{"compound": "CrNi3Zn2", "space_group": "P4/mmm", "method": "r²SCAN", "density of states within about 0.2 eV of the Fermi level [states/eV per atom]": 0.656}
{"compound": "cubic KCaCoH₆", "space_group": "#216", "method": "LDA", "Poisson's ratio (Hill average)": 0.282, "longitudinal speed of sound in a polycrystal [km/s]": 5.415, "transverse speed of sound in a polycrystal [km/s]": 2.984, "elastic Debye temperature [K]": 457.1}
{"compound": "tetragonal Sc₆CuAuIn₄", "space_group": "#139", "method": "HSE06", "volume [Å³/atom]": 21}
{"compound": "orthorhombic InAl₃P₃As", "space_group": "#38", "system": "at 0.5 GPa", "method": "r²SCAN", "lattice constant a [Å]": 3.964, "lattice constant b [Å]": 7.960, "lattice constant c [Å]": 11.22, "density [g/cm³]": 3.410, "mean distance to the nearest neighbour [Å]": 2.408, "shortest distance from As to its first shell of neighbours [Å]": 2.408}